formula & system & method & remark & result \\
\hline
one B guest atom on free-standing monolayer 1H-WS2 with a top-and-bottom pair of V_S (closest possible) & saddle-point configuration for penetration & HSE06-D3(BJ) on r²SCAN+rVV10 geometries & bonds of the sheet break open & net magnetic moment 1 Bohr magnetons; theoretical Γ-point energy gap Eg in a supercell with 79 sheet atoms 0.73 eV \\
a Ge vacancy near the interface of SiO2 on Si0.75Ge0.25(110) strained to Si & 8.7 Å into the Si0.75Ge0.25 from interface 1, at a site bonded to 2 Ge + 2 Si & HSE06 & one site in one model & total spin moment in charge state 0 0.00 Bohr magnetons; smallest Si-Ge spacing across the vacancy for defect charge 0 2.93 angstrom \\
an O vacancy with added F near the interface of SiO2 on relaxed Si0.5Ge0.5(001) & 0.0 Å into the amorphous SiO2 from interface 1 & HSE06 & one site in one model; its depth differs with its charge & total spin moment in charge state 0 1 Bohr magnetons; distance from the F atom to its nearest bonded neighbor, Si, in the 0 charge state 1.591 angstrom; net atomic charge on the F atom from IAO population analysis, charge state 0 -0.54 e; maximum Hirshfeld spin moment on a single atom (Si), charge state 0 0.53 Bohr magnetons \\
interstitial H near the Si3N4/GaN interfaces on both polar faces & Si3N4/GaN(000-1) (N face) interface 2, 2.5 Å into the GaN, 1 N bonded at q = +1, 2 Ga bonded at q = -1 & HSE06 & one site in one model & total spin moment in charge state -1 0.00 Bohr magnetons; distance from the H atom to its nearest bonded neighbor, Ga, in the -1 charge state 1.641 angstrom; net atomic charge on the H atom from IAO population analysis, charge state -1 -0.21 e \\
defect complex of an oxygen vacancy and an added hydrogen atom near the a-HfO2/a-SiO2 heterointerface & z = 5.5 Å into amorphous HfO2, with z = 0 at interface 1 & HSE06 & one site in one model; the passivant doesn't stay bonded at the defect & total spin moment in charge state +2 1 Bohr magnetons; distance from the H atom to its nearest bonded neighbor, O, in the +2 charge state 0.965 angstrom; net atomic charge on the H atom from IAO population analysis, charge state +2 0.39 e; maximum Hirshfeld spin moment on a single atom (Hf), charge state +2 0.33 Bohr magnetons \\
N_O point defect close to the interface of amorphous HfO2 on amorphous In3GaZn2O8 & z = 6.4 Å into a-In3GaZn2O8 (z = 0 at interface 1), bonding neighbors: 1 Ga, 2 In, 1 Zn & HSE06 & one site in one model; its depth differs with its charge & total spin moment in charge state +4 1 Bohr magnetons; distance from the N atom to its nearest bonded neighbor, O, in the +4 charge state 1.304 angstrom; net atomic charge on the N atom from IAO population analysis, charge state +4 0.03 e; maximum Hirshfeld spin moment on a single atom (N), charge state +4 0.56 Bohr magnetons \\
indium vacancy near the Al2O3/In0.5Ga0.5As(110) interface & 7.0 Å deep in In0.5Ga0.5As at the lower interface 2, In0.5Ga0.5As(110)/Al2O3, 4 As neighbours & HSE06 & one site in one model & total spin moment in charge state -1 0.00 Bohr magnetons; shortest As-As distance across the vacancy in charge state -1 3.47 angstrom \\
N vacancy with 2 H atoms added near the interface between Si3N4 and Si(001) & z = 3.7 Å into amorphous Si3N4, with z = 0 at interface 1 & HSE06 & one site in one model; the passivant doesn't stay bonded at the defect & total spin moment in charge state +1 0.00 Bohr magnetons \\
extra In atom in amorphous SiOₓ with x = 1.75 & charge: +1, configurational average over supercells & r2SCAN & the glass is a bond-switching model & total spin magnetic moment at the initial NEB endpoint 0.0 Bohr magnetons; nearest-neighbour distance of In in the initial state of migration 2.81 angstrom; distortion energy of the amorphous matrix in the initial state of migration 0.23 eV \\
defect complex of an oxygen vacancy and an added fluorine atom near the a-ZrO2/a-Al2O3 heterointerface & z = 0.1 Å into amorphous Al2O3, with z = 0 at interface 1 & HSE06 & one site in one model & total spin moment in charge state +2 1 Bohr magnetons; distance from the F atom to its nearest bonded neighbor, Zr, in the +2 charge state 2.177 angstrom; net atomic charge on the F atom from IAO population analysis, charge state +2 -0.52 e; maximum Hirshfeld spin moment on a single atom (O), charge state +2 0.67 Bohr magnetons \\
near-interface O interstitial at Al2O3 on Al0.25Ga0.75N(0001) & 3.8 Å into amorphous Al2O3 from interface 1 (Ga face, (0001), of Al0.25Ga0.75N against Al2O3), bonded to 2 Al + 1 O at charge 0 and to 3 Al at charge -2 & HSE06 & one site in one model & total spin moment in charge state -2 0.00 Bohr magnetons; distance from the O atom to its nearest bonded neighbor, Al, in the -2 charge state 1.793 angstrom; net atomic charge on the O atom from IAO population analysis, charge state -2 -0.94 e \\
interstitial hydrogen close to the interface between pseudomorphic In0.5Ga0.5P and GaAs(001) & d = 5.3 Å from interface 1 into In0.5Ga0.5P, 1 P bond(s) for q = +1, 1 Ga bond(s) for q = -1 & HSE06 & one site in one model; its depth differs with its charge & total spin moment in charge state -1 0.00 Bohr magnetons; distance from the H atom to its nearest bonded neighbor, Ga, in the -1 charge state 1.707 angstrom; net atomic charge on the H atom from IAO population analysis, charge state -1 -0.21 e \\
Sn-substitutional Si in freestanding ML SnO & - & HSE06 & the same atoms are lower as another defect; such sites, shapes and spins missed their lab check & net magnetic moment from spin at q = 0 0.0 Bohr magnetons; d_min(Si–O) in charge state 0 1.59 angstrom; net Bader charge of Si in the 0 charge state 3.28 e; net magnetic moment from spin at q = -1 1 Bohr magnetons; d_min(Si–O) in charge state -1 1.60 angstrom; net Bader charge of Si in the -1 charge state 3.29 e \\
an N dangling bond (backed by two Si and one Al) with added F near the interface of Si3N4 on the polar faces of Al0.25Ga0.75N & 1.1 Å into the amorphous Si3N4 from interface 1, the metal face, (0001), of Al0.25Ga0.75N against Si3N4 & HSE06 & one site in one model; the passivant doesn't stay bonded at the defect; the defect moves or rebonds away from this site & total spin moment in charge state -2 0.00 Bohr magnetons; distance from the F atom to its nearest bonded neighbor, Al, in the -2 charge state 1.927 angstrom; net atomic charge on the F atom from IAO population analysis, charge state -2 -0.50 e \\
single oxygen vacancy flanked by 2 N that substitute for 2 O, near the interface of amorphous SiO2 on amorphous InGaZnO4 & z = 0.8 Å into amorphous InGaZnO4, with z = 0 at interface 1 & HSE06 & one site in one model; involves a charge at which two N have bonded as N2 or its anion & total spin moment in charge state +5 1 Bohr magnetons; maximum Hirshfeld spin moment on a single atom (Si), charge state +5 0.65 Bohr magnetons \\
an O vacancy near the interface of amorphous HfO2 on amorphous Al2O3 & 4.1 Å into the amorphous Al2O3 from interface 1, at a site bonded to 3 Al & HSE06 & one site in one model & total spin moment in charge state +2 0.00 Bohr magnetons; shortest Al-Al distance across the vacancy in charge state +2 3.35 angstrom \\
near-interfacial C-site Si in the SiO2/4H-SiC(1-100) system & in 4H-SiC, 0.7 Å from interface 1, site coordinated by 4 Si & HSE06 & one site in one model & total spin moment in charge state +3 1 Bohr magnetons; distance from the Si atom to its nearest bonded neighbor, O, in the +3 charge state 1.609 angstrom; net atomic charge on the Si atom from IAO population analysis, charge state +3 1.05 e; maximum Hirshfeld spin moment on a single atom (Si), charge state +3 0.21 Bohr magnetons \\
near-interface V_Si under pseudomorphic Ge on the (001) face of Si & 7.5 Å deep on the Si side of interface 1, 4 Si bonds at the site & HSE06 & one site in one model & total spin moment in charge state 0 0.00 Bohr magnetons; shortest Si-Si distance across the vacancy in charge state 0 2.94 angstrom \\
near-interface H interstitial at HfO2 on GaAs(110) & 1.9 Å into the GaAs from interface 2, the lower (110) face of GaAs against HfO2, bonded to 1 As + 1 Ga at charge +1, bonded to 1 Ga at charge -1 & HSE06 & one site in one model & total spin moment in charge state -1 0.00 Bohr magnetons; distance from the H atom to its nearest bonded neighbor, Ga, in the -1 charge state 1.571 angstrom; net atomic charge on the H atom from IAO population analysis, charge state -1 -0.14 e \\
interstitial O atom in the vicinity of the a-Al2O3/a-SiO2 interface & 5.6 Å past interface 1 into the amorphous SiO2, for q = +1 bound to 1 O + 1 Si, for q = -2 bound to 2 Si & HSE06 & one site in one model & total spin moment in charge state 0 0.00 Bohr magnetons; closest-neighbor bond length of the O atom, to another O, charge state 0 1.446 angstrom; net atomic charge on the O atom from IAO population analysis, charge state 0 -0.47 e \\
near-interfacial N_i defect in a SiO2/Si3N4 stack & 3.1 Å past interface 1 into the amorphous Si3N4, for q = +1 bound to 1 N + 2 Si, for q = -3 bound to 3 Si & HSE06 & one site in one model & total spin moment in charge state -1 0.00 Bohr magnetons; distance from the N atom to its nearest bonded neighbor, Si, in the -1 charge state 1.702 angstrom; net atomic charge on the N atom from IAO population analysis, charge state -1 -1.08 e \\
extra Rh atom in amorphous SiOₓ with x = 1.5 & for q = +2, averaged over cells with only the lowest-energy site of each counted & r2SCAN & the glass is a bond-switching model; charge or spin leaves the guest in some cells & total spin magnetic moment 1 Bohr magnetons \\
one He atom on free-standing monolayer 1H-WS2 with a vacancy of one W and three of its S neighbours (cut from the upper face) & in its physisorption well on the way out below & r²SCAN+rVV10 & the defect has reconstructed, with an atom moved to another site & net magnetic moment 0.00 Bohr magnetons \\
interstitial O near the interface of Al2O3 on Ge(001) & 0.1 Å into the amorphous Al2O3 from interface 2, the lower (001) face of Ge against Al2O3, bonded to 1 Al + 2 Ge at charge 0, bonded to 2 Ge at charge -2 & HSE06 & one site in one model; the defect moves or rebonds away from this site & total spin moment in charge state 0 0.00 Bohr magnetons; distance from the O atom to its nearest bonded neighbor, Ge, in the 0 charge state 1.814 angstrom; net atomic charge on the O atom from IAO population analysis, charge state 0 -0.78 e \\
a Ga vacancy near the interface of SiO2 on GaN(1-100) & 1.5 Å into the GaN from interface 2, at a site bonded to 4 N & HSE06 & one site in one model; the defect moves or rebonds away from this site & total spin moment in charge state +1 0.00 Bohr magnetons; shortest N-N distance across the vacancy in charge state +1 1.11 angstrom \\
interstitial O atom in the vicinity of the a-Al2O3/a-In3GaZn2O8 interface & depth 2.4 Å in a-In3GaZn2O8 from interface 1, q = +2: 2 Ga and 1 O neighbours, q = -2: 2 Ga and 1 Zn neighbours & HSE06 & one site in one model; its depth differs with its charge & total spin moment in charge state -1 1 Bohr magnetons; distance from the O atom to its nearest bonded neighbor, Al, in the -1 charge state 1.769 angstrom; net atomic charge on the O atom from IAO population analysis, charge state -1 -0.75 e; maximum Hirshfeld spin moment on a single atom (O), charge state -1 0.47 Bohr magnetons \\
Ga-site vacancy with H added, near the interface of pseudomorphic Al₀.₂₅Ga₀.₇₅N on GaN(0001) & 4.2 Å into the Al0.25Ga0.75N from interface 1, the Ga face, (0001), of GaN against Al0.25Ga0.75N & HSE06 & one site in one model; the defect moves or rebonds away from this site & total spin moment in charge state +3 1 Bohr magnetons; distance from the H atom to its nearest bonded neighbor, N, in the +3 charge state 1.026 angstrom; net atomic charge on the H atom from IAO population analysis, charge state +3 0.29 e; maximum Hirshfeld spin moment on a single atom (N), charge state +3 0.51 Bohr magnetons \\
F_Se in free-standing monolayer 2H-WSe2 under 2% biaxial compressive strain & - & HSE06 & such sites, shapes and spins missed their lab check & net magnetic moment from spin at q = +1 0.0 Bohr magnetons; d_min(F–W) in charge state +1 2.19 angstrom; net Bader charge of F in the +1 charge state -0.75 e; net magnetic moment from spin at q = 0 1 Bohr magnetons; d_min(F–W) in charge state 0 2.13 angstrom; net Bader charge of F in the 0 charge state -0.76 e \\
Ge vacancy near the HfO2/Ge(001) interface & Ge region, 3.2 Å from its upper (001) boundary with HfO2 (interface no. 1), 4 Ge in the site's first coordination shell & HSE06 & one site in one model & total spin moment in charge state +4 0.00 Bohr magnetons; shortest Ge-Ge distance across the vacancy in charge state +4 3.59 angstrom \\
near-interfacial oxygen vacancy in the GeO2/Ge(111) system & 0.6 Å from interface 1 in a-GeO2, coordinated by 2 Ge & HSE06 & one site in one model & total spin moment in charge state -1 1 Bohr magnetons; shortest Ge-Ge distance across the vacancy in charge state -1 2.63 angstrom; maximum Hirshfeld spin moment on a single atom (Ge), charge state -1 0.19 Bohr magnetons \\
Ge at an interstitial site near the interface between HfO2/SiO2 and strained Si0.75Ge0.25(001) (in-plane lattice parameter of Si) & 0.3 Å into the Si0.75Ge0.25 from interface 4, the lower (001) face of Si0.75Ge0.25 against SiO2, bonded to 3 Ge + 2 Si at charge +2, bonded to 1 Ge + 1 H + 1 Si at charge -1 & HSE06 & one site in one model; the defect moves or rebonds away from this site & total spin moment in charge state -1 1 Bohr magnetons; distance from the Ge atom to its nearest bonded neighbor, H, in the -1 charge state 1.672 angstrom; net atomic charge on the Ge atom from IAO population analysis, charge state -1 0.04 e; maximum Hirshfeld spin moment on a single atom (Ge), charge state -1 0.25 Bohr magnetons \\
an O vacancy near the interface of Al2O3 on In-terminated InP(001) & 5.8 Å into the amorphous Al2O3 from interface 2, the lower cation-terminated (001) face of InP against Al2O3, at a site bonded to 3 Al & HSE06 & one site in one model & total spin moment in charge state +1 1 Bohr magnetons; shortest Al-Al distance across the vacancy in charge state +1 3.11 angstrom; maximum Hirshfeld spin moment on a single atom (Al), charge state +1 0.35 Bohr magnetons \\